Computed values

According to PBE, ZrHf2GeO8 (Cm, no. 8) has a ρ_calc of 7.955 g/cm^3, a mean NN distance of 1.970 angstrom, a lattice parameter along the a axis of 12.53 angstrom, a b of 3.652 angstrom, a c of 5.935 angstrom and a conventional unit cell angle β of 94.39 degrees.